formula	symmetry	case	functional	result	lab value
MgZnO2	P-4m2, tetragonal	-	PBEsol on HSE06 bands + spin-orbit coupling	isotropic average of the electron mobility at room temperature 190.6 cm²/Vs; electron mobility in the ab plane at room temperature 190.5 cm²/Vs; μn (∥ c, T = 300 K) 190.7 cm²/Vs; average in-plane electron mobility at room temperature (strain plane) 190.6 cm²/Vs; cross-plane electron mobility (normal to the strained plane, 300 K) 190.5 cm²/Vs	-
Pb4SeS3	Pm-3m	-	GGA-PBEsol	mean atomic volume 26.5 Å³/atom	-
MgCdSe2	P-4m2, tetragonal	-	DFT-LDA	elastic tensor component C33 63.05 GPa; elastic tensor component C44 21.30 GPa; VRH Poisson's ratio 0.373; longitudinal wave speed cL in a polycrystal 4.027 km s⁻¹; isotropic aggregate VS 1.812 km s⁻¹; Debye temperature from elastic wave velocities 203.6 K	-
W3Ti2	I4/mmm, tetragonal	-	revPBE	electronic density of states near the Fermi level (within about 0.2 eV) 1.237 states/eV per atom	-
monoclinic hafnium oxide	P2_1/c, monoclinic	-	GGA-PBE	computed bandgap energy 3.99 eV	band gap = 5.8 eV (monoclinic)
CuPd	Pm-3m, cubic	at the lattice parameters of BePd	r²SCAN	electron-phonon coupling strength λ 0.088; electron mean free path at room temperature 41.21 nm	-
AgCuTi2	P3m1, trigonal	-	GGA-PBEsol	mean atomic volume 15.5 Å³/atom	-
NaCl-type calcium selenide	-	-	r²SCAN	mean atomic volume 26.2 Å³/atom	-